First-principles data

- Ta3O7F (Cmmm), (100) facet, outermost layer 2 O, subsurface Ta3O3F: r2SCAN meta-GGA outward shift δz of outer O atoms with respect to mid-slab -0.09 Å
- CaSc4Rh5 (P4/mmm), (100) facet, outermost layer 5 Rh, subsurface CaSc4: r2SCAN meta-GGA work function 4.1 eV
- InGaZnO4 (P2/m), Sn on In's site next to a vacancy of O, an ordered alloy: r2SCAN meta-GGA metastable charge-state transition level (+3/+2) referenced to the VBM 1.33 eV, metastable charge-state transition level (+2/+1) referenced to the VBM 0.98 eV
- SrAl2Sb2O7 (R32), antisite Al on the Sb sublattice (Al_Sb), at the allowed chemical potentials that minimize its formation energy: r2SCAN with HSE06 band edges (remark: further charges may be stable) formation energy (charge 0, Fermi level at VBM) 1.55 eV
- Mg3As2 (Ia-3), Ge-for-As substitution (Ge_As), Wyckoff position 8a (0, 0, 0): r2SCAN with HSE06 band edges zero-phonon energy for electron capture at a centre of charge 0 1.22 eV, E_rel (e⁻ capture at q = 0) 0.34 eV, mean phonon energy ħω for electron capture at q = 0 32 meV, HR factor S, lower limit (e⁻ capture, charge state 0) 10.7, configuration-coordinate crossing-point barrier for electron capture by the 0 charge state 0.56 eV, peak photon energy emitted if electron capture by the 0 charge state is radiative 0.88 eV
- BaPt2P3 (P21/c), neutral vacancy on the Pt sublattice (V_Pt), Pt-rich growth, Wyckoff site 2b at x = 0.5, y = 0, z = 0: r2SCAN meta-GGA ΔEf 1.9 eV
- YNiSn (Pnma): r2SCAN meta-GGA D(EF) with spin-orbit interaction 0.52 per eV per atom
- SrSnO2 (Pmmn), (001) surface, ending in Sn over 2 O, from the bulk band edges: HSE06 hybrid DFT EA 4.0 eV
- In0.25Sb1.75S3 (Pnma), statistically disordered mixed crystal: HSE06 hybrid DFT (remark: The cell didn't keep the structure that is given, since its atoms moved up to 1.0 Å from their sites, so its values are those of a distorted form) calculated bandgap 2.1 eV
- Cd0.257Hg0.743Te (F-43m), statistically disordered mixed crystal: r2SCAN+rVV10 V/N 35 Å³/atom
- In4AsP3 (P-43m), Ge on P's site: HSE06 hybrid DFT charge-state transition level (0/-1) referenced to the VBM 0.21 eV, charge-state transition level (0/-1) under the CBM 0.93 eV
- YIrGe2 (Immm), neutral vacancy on the Y sublattice (V_Y), 4i, frac. coords. 0 0 0.21, μ_Y at the Y-rich limit: r2SCAN meta-GGA E_f (unrelaxed) 4.58 eV, change in total magnetization 0.0 μ_B
- RuHf0.5Si0.5 (Pm-3m), statistically disordered mixed crystal: r2SCAN meta-GGA mixing energy 7.7 meV atom⁻¹, interaction parameter Ω 0.061 eV per shared site, volumetric mass density 11.63 g/cm^3, departure of the cell volume from Vegard's law (positive if larger) 0.7 %
- Ge3O4 (Pbam), (110) facet, outermost layer Ge, subsurface O, from the bulk band edges: HSE06 hybrid DFT EA 3.2 eV
- Ca3Ni4In4 (I-43m), (211) surface, ending in CaNiIn over 2 Ni: r2SCAN meta-GGA work function 3.3 eV
- HgCd2SeS2 (Cmc21), vacancy on the S sublattice (V_S): DD-RSH-CAM (remark: further charges may be stable) charge-state transition level (+2/0) referenced to the VBM 1.18 eV, charge-state transition level (+2/0) under the CBM 0.62 eV